Simulation summary

When the CdSiAs2 (102) surface [No. 112] is calculated with r2SCAN+rVV10 (remark: may be polar), the γ_surf is 0.7 J m⁻².
We ran HSE06 with spin-orbit coupling on PbAgF3 [No. 62] and found that its calculated bandgap energy is 3.5 eV.
We ran hybrid DFT (HSE06) on KSrTiTaO6 [Cm] and found that its calculated smallest direct gap is 3.83 eV and its calculated Eg^SOC is 3.16 eV.
When Au3HfSc2 [No. 11] is calculated with DFT (r2SCAN), the bulk modulus is 122 GPa.
When the VNbO2Cl4 (110) surface [No. 1] is calculated with DFT (r2SCAN) (remark: perhaps lowered by a distortion), the γ_surf is 0.2 J m⁻².
We ran Boltzmann equation in PET-MAD, on a structure that the potential relaxed and DFT didn't on Cs2CrO4 [Pnma] (temperature: 300) and found that its MLIP-predicted mean relative line width of the phonon modes at 300 K from the Peierls-Boltzmann equation is 13.40 %.
When Li2BeSiO4 [C2221] is calculated with DFT (r2SCAN), the lattice thermal conductivity along the a axis at 300 K from the Boltzmann transport equation with r2SCAN is 13.49 W/(m K), the lattice contribution to the thermal conductivity along b at 300 K (Boltzmann transport, r2SCAN meta-GGA) is 12.60 W/(m K), the r2SCAN BTE lattice thermal conductivity along c at 300 K is 17.11 W/(m K), the phonon mean free path at 50% cumulative lattice thermal conductivity at 300 K (BTE, r2SCAN) is 74.1 nm, the mean κ_lat at 300 K with no phonon–isotope scattering (r2SCAN phonon BTE) is 14.52 W/(m K) and the four-phonon scattering fraction for heat-carrying modes at 300 K from the Boltzmann transport equation with r2SCAN is 4.7 %.
We ran r2SCAN, with independent particles on MoW2B3 [No. 63] (gap: HSE06, wavelength: 248, period: 100, width: 30, height: 150) and found that its real part of the film's complex refractive index at 248 nm is 3.03 and its film k at 248 nm is 2.28.
We ran r2SCAN+rVV10 on NaLiMnBi3 [P4/nmm] and found that its ΔEf is -0.2 eV atom⁻¹.
When L21 AlTaFe2 (temperature: 600, bands: hse06, doping: 21) is calculated with Boltzmann transport with scattering in proportion to the density of states (r2SCAN's bands fitted to HSE06's, with spin-orbit coupling), the n-type Seebeck coefficient S (n = 10²¹ cm⁻³, T = 600 K, τ⁻¹ ∝ DOS) is 41 μV/K and the p-type Seebeck coefficient S (p = 10²¹ cm⁻³, T = 600 K, τ⁻¹ ∝ DOS) is 11 μV/K.
We ran DFT (r2SCAN) on Ga4Ni3 [No. 230] and found that its current spin polarisation (positive for majority spin) is 0.00 %, its smallest principal value of the plasma frequency tensor is 3.22 eV, its ωp (maximum over directions) is 3.22 eV, its resistivity–mean free path product is 21.1 10⁻¹⁶ Ω m², its ρλ along the best axis is 21.1 10⁻¹⁶ Ω m² and its ρλ along the worst axis is 21.1 10⁻¹⁶ Ω m².
We ran DFT (r2SCAN) on BeSi2O5 [No. 37] and found that its bulk modulus is 79 GPa.
We ran DFT (r2SCAN) on the Bi2Mg2Th (10-10) surface [No. 164] and found that its γ_surf is 0.5 J m⁻².
When the Ga4CuMg2 (110) surface [No. 123] is calculated with DFT (r2SCAN), the γ_surf is 0.7 J m⁻².
When Zn2Be49Pt12HfLu3Li5 [No. 25] is calculated with hybrid DFT (HSE06), the calculated bandgap energy is 0.1 eV.
We ran DFT (r2SCAN) on ScBiO3 [No. 33] and found that its ΔEf is -2.5 eV atom⁻¹.